{"formula": "Ba1 Pd6 Si4", "sg": "P-6m2, #187", "case": "Ga_Si (8-fold site), 1 out of 12", "xc": "HSE06", "substitution energy [eV]": -0.3}
{"formula": "Al3 Cu1 Ga4 La2", "sg": "C222, #21", "case": "In_Al (5-fold site), 1 out of 9", "xc": "optB88-vdW", "remark": "doubtful: it includes the strain energy of another functional's geometry", "substitution energy [eV]": 0.6}